First-principles data

| Crystal | Case | Functional | Remark | Segregation energy from a substitutional site in bulk Ru (negative if bound) [eV] |
|---|---|---|---|---|
| Zn-doped (11-21)[1-100] symmetric tilt GB in hcp Ru | solute on the Ru site 3.2 Å away from the interface plane, boundary area of 0.84 nm² per solute atom | r2SCAN meta-GGA | this method missed its lab check | -0.16 |